Crystal, Symmetry, Case, Theory, Remark, Result
wurtzite AlN, P63mc, "Ga on Al's site next to Sc on Al's site, charge 0", r2SCAN meta-GGA, such values missed their lab check, initial-state N 1s binding-energy shift from the perfect crystal (one atom 1.2 Å from the defect's centre) 0.06 eV; initial-state N 1s binding-energy shift from the perfect crystal (one atom 2.1 Å from the defect's centre) -0.27 eV; initial-state N 1s binding-energy shift from the perfect crystal (mean over 2 atoms 2.5 Å from the defect's centre) 0.21 eV; initial-state N 1s binding-energy shift from the perfect crystal (one atom 3.1 Å from the defect's centre) -0.27 eV; initial-state N 1s binding-energy shift from the perfect crystal (one atom 3.2 Å from the defect's centre) -0.27 eV; initial-state N 1s binding-energy shift from the perfect crystal (one atom 3.4 Å from the defect's centre) 0.16 eV
hexagonal BN, -, "Si atom occupying a B lattice site adjacent to a Si atom occupying a B lattice site, at the experimental lattice parameters, charge state 0", r2SCAN meta-GGA, such values missed their lab check, initial-state N 1s binding-energy shift from the perfect crystal (one atom 0.9 Å from the defect's centre) -0.53 eV; initial-state N 1s binding-energy shift from the perfect crystal (one atom 2.0 Å from the defect's centre) 0.28 eV; initial-state N 1s binding-energy shift from the perfect crystal (one atom 2.1 Å from the defect's centre) -0.29 eV; initial-state N 1s binding-energy shift from the perfect crystal (one atom 2.7 Å from the defect's centre) 0.26 eV; initial-state N 1s binding-energy shift from the perfect crystal (one atom 2.8 Å from the defect's centre) -0.52 eV; initial-state N 1s binding-energy shift from the perfect crystal (one atom 3.0 Å from the defect's centre) 2.08 eV
gallium nitride GaN, -, "Li in an interstitial position adjacent to a Li atom occupying a Ga lattice site, charge state -1", r2SCAN meta-GGA, such values missed their lab check, initial-state N 1s binding-energy shift from the perfect crystal (one atom 1.8 Å from the defect's centre) -1.15 eV; initial-state N 1s binding-energy shift from the perfect crystal (mean over 2 atoms 1.9 Å from the defect's centre) -1.13 eV; initial-state N 1s binding-energy shift from the perfect crystal (one atom 2.8 Å from the defect's centre) -1.60 eV; initial-state N 1s binding-energy shift from the perfect crystal (mean over 3 atoms 3.2 Å from the defect's centre) -0.22 eV